Computed values

rev-vdW-DF2 run on MoOBr* → MoBr* + O* step on Mo3Si(110) with Si termination and 8.9 O per nm² preadsorbed, in-plane cell area 1.35 nm² (remark: this method missed its lab check on clean surfaces' barriers; the surface itself rearranges; the layer has a lower arrangement that the search missed; the layer rearranges into a higher form than its reference, and a lower one may exist) finished: forward activation barrier from the adsorbed reactant = 0.74 eV
rev-vdW-DF2 run on MoO2Br2* dissociation to MoO2Br* + Br* on NH/Mo(110) with 10.7 NH species/nm², in-plane cell area 1.12 nm² (remark: this method missed its lab check on clean surfaces' barriers; the layer rearranges into a higher form than its reference, and a lower one may exist) finished: forward activation barrier from the adsorbed reactant = 0.75 eV, transition-state energy referenced to the vapour-phase reactant = -2.26 eV, coverage-induced shift of the transition-state energy from its clean-surface value, both relative to the gas phase = 2.92 eV